Simulation summary

* C10H10B2N4 in No. 11: r2SCAN+rVV10 shifted to the HSE06 gap refractive index at 589 nm (nearly perpendicular to the bc plane) 1.65, refractive index at 589 nm (at 7° from c) 1.77, refractive index at 589 nm (along b) 2.05
* Ca6TaO8 in No. 225: r2SCAN meta-GGA (remark: metallic, and in good metals electrons carry most of the heat) bulk over shear modulus 1.51, longitudinal sound speed 6.95 km/s, transverse sound speed 4.12 km/s, mean sound speed 4.56 km/s, Debye temperature 561 K, minimum lattice thermal conductivity 1.4 W/(m K)
* IrH2Br6 in No. 15: r2SCAN+rVV10 magnetic moment 0.00 μB/atom
* La2AuScTe5 in No. 36: HSE06 hybrid DFT calculated least direct gap 0.45 eV, calculated band gap with spin-orbit coupling 0.38 eV, calculated least direct gap with spin-orbit coupling 0.38 eV
* Fe3TiSb2(PO4)6 in No. 1: r2SCAN+U formation energy -2.26 eV/atom
* La5YN6 in No. 12: r2SCAN meta-GGA distance to the next valence band 0.01 eV
* Ti2FePd in No. 123: r2SCAN meta-GGA states at the Fermi level 0.64 per eV per atom
* K2LaNpS4 in No. 10: r2SCAN+rVV10 hole mass (along b) 2.1 m_e
* YScAg2Ge2 in No. 156: HSE06 hybrid DFT calculated band gap 0.00 eV
* Ti5Ga3Al in No. 193: r2SCAN meta-GGA mean Bader basin volume (Ti) 12.3 Å³, mean Bader basin volume (Ga) 21.4 Å³, mean Bader basin volume (Al) 17.6 Å³
* Ni3Zn2Si in No. 65: r2SCAN meta-GGA resistivity times mean free path along worst axis 9.46 ×10⁻¹⁶ Ω m²
* CeBiNSe2 in No. 129: r2SCAN+rVV10 nearest neighbours (Ce–N) 2.30 Å, nearest neighbours (Bi–Se) 2.65 Å
* YCu3Al2 in P6/mmm: r2SCAN meta-GGA width of hyperbolic range 0.00 eV, mean interband ε2 from 800 to 2500 nm 28
* RhPdPt6 in No. 123: r2SCAN meta-GGA states at the Fermi level 1.17 per eV per atom
* ordered Cs0.75K0.25F in No. 65: r2SCAN meta-GGA energy above hull 25 meV/atom, cohesive energy 3.65 eV/atom, density 4.25 g/cm³
* NaCoAsO4 in R-3: r2SCAN+U shifted to the HSE06 gap refractive index at 589 nm (across c) 1.75, refractive index at 589 nm (along c) 1.73
* C6H3N2SBr in No. 2: r2SCAN+rVV10 electron density of states mass 7.4 m_e, effective density of conduction states at 300 K 5e+20 per cm³, distance to the next conduction band 0.05 eV, hole mass 4.5 m_e, hole density of states mass 5.1 m_e, effective density of valence states at 300 K 2.9e+20 per cm³
* Zr6FeAu2 in No. 189: r2SCAN meta-GGA width of hyperbolic range 0.00 eV, mean interband ε2 from 800 to 2500 nm 51
* Sc2InSn3 in I41/amd: r2SCAN meta-GGA elastic constant (C11) 128 GPa, elastic constant (C12) 68.9 GPa, elastic constant (C13) 32.8 GPa, elastic constant (C33) 113 GPa, elastic constant (C44) 36.7 GPa, elastic constant (C66) 68.2 GPa
* Cu3SeAt in No. 8: r2SCAN+rVV10 volume 20.9 Å³/atom
* CaLaCuAl7 in No. 99: r2SCAN meta-GGA interband ε2 (3 eV) 17, interband ε2 (5 eV) 6.0
* TiZnSn in No. 38: r2SCAN meta-GGA mean interband ε2 from 800 to 2500 nm 33
* Ca3Co2Si4O14 in No. 15: HSE06 hybrid DFT calculated band gap 2.86 eV
* Zr4W3 in P6/mmm: r2SCAN meta-GGA mean Bader basin volume (Zr) 17.4 Å³, mean Bader basin volume (W) 22.8 Å³
* FeRuO4 in I41md: r2SCAN+U nearest neighbours (Ru–O) 1.91 Å, nearest neighbours (Fe–O) 1.95 Å
* trirubidium hydrogen diselenate (Rb3HSe2O8) in No. 12: r2SCAN shifted to the HSE06 gap onset of direct absorption at 1 per μm 6.68 eV, calculated onset above band gap 0.74 eV, onset of direct absorption at 10 per μm 7.14 eV, direct absorption at 589 nm 0.00 per μm, efficiency of an ideal solar cell 0.5 μm thick by direct absorption 0.0 %
* Cu2AgZn in No. 63: r2SCAN meta-GGA interband ε2 (3 eV) 5.4, interband ε2 (5 eV) 4.4
* Rb2ZnSi2O6 in No. 20: r2SCAN meta-GGA quadrupole coupling size (Zn) 8.64 MHz, highest NQR line (Zn) 2.46 MHz, field gradient Vzz (Si) -3.24 ×10²¹ V/m², field gradient's asymmetry (Si) 0.33
* AgGeTeO6 in No. 15: r2SCAN meta-GGA sizes of spin moments (with spin-orbit coupling, Ag) 0.48 μB
* La2Cu3Zn5 in P-4m2: r2SCAN meta-GGA permittivity at 633 nm (ε1) -12, permittivity at 633 nm (ε2) 16
* CaY2SnN in No. 123: r2SCAN meta-GGA permittivity at 633 nm (ε1) 6.0, permittivity at 633 nm (ε2) 9.0
* Gd(IO3)3 in P21/c: r2SCAN meta-GGA elastic constant (C44) 18.9 GPa, elastic constant (C55) 16.2 GPa, elastic constant (C66) 20.6 GPa, elastic constant (C15) 1.7 GPa, elastic constant (C25) -8.3 GPa, elastic constant (C35) -4.7 GPa